According to r2SCAN+rVV10, amorphous C43H26B23Si8 at 2.093 g/cm³ (remark: a learned potential made the glass) has an elastic modulus (E) of 161 GPa, a mean nearest-neighbour bond distance of 1.662 Å, an energy of formation of 0.197 eV atom⁻¹ and a P of 2.8 GPa. At the r2SCAN+rVV10 level, B₅₉H₂₇N₁₄ glass (2.428 g/cm3) (remark: a learned potential made the glass) shows an elastic modulus (E) of 334 GPa, a mean coordination number of 5.25, a mean nearest-neighbour bond distance of 1.696 Å, an energy of formation of -0.0738 eV atom⁻¹ and a P of 21 GPa.